According to DFT (r2SCAN), a nearest-neighbor Zr_Hf–Sr_Hf pair in o-HfO2 (Pca21) has a metastable acceptor ionization energy (0/−) of 0.33 eV and a metastable transition level ε(−/2−) measured from the VBM of 0.41 eV.
At the hybrid DFT (HSE06) level, a nearest-neighbor Cl_O–C_Al pair in corundum (Al2O3) (remark: C_Al–Cl_O(-2) can rearrange into a lower defect; C_Al–Cl_O(-2) has rearranged away from the named sites; C_Al–Cl_O can rearrange into a lower defect) shows a metastable transition level ε(−/2−) measured from the VBM of 5.19 eV and a metastable transition level ε(−/2−) measured down from the CBM of 2.91 eV.